DFT results

compound & space group & case & functional & result \\
\hline
GaZn2LiS4 & I-42m, #121 & under 5 GPa & optB88-vdW & calculated band gap 2.76 eV \\
open-framework Si (Si24) & Cmcm, #63 & ε_[010] = +0.8%, uniaxial & DFT-LDA & energy relative to the unstrained cell 0.764 meV/atom; uniaxial stress, positive in tension 1.443 GPa \\